Crystal  Space group  System  Functional  Remark  Result
Sr4As2O  I4/mmm  uniaxial strain ε = +1.5% along [110]  revPBE  -  mean atomic volume 29.1 Å^3/atom
VPbO3  P4mm  magnetic moments reversed on every other (001) plane  HSE06  -  calculated bandgap energy 2.61 eV
MnAuSi  F-43m  -  r2SCAN  without LO-TO splitting  top zone-centre optical mode 224 cm^-1
L10 MnPt  -  -  SevenNet-l3i5 (machine-learned potential)  not the ground state  formation enthalpy -0.39 eV/atom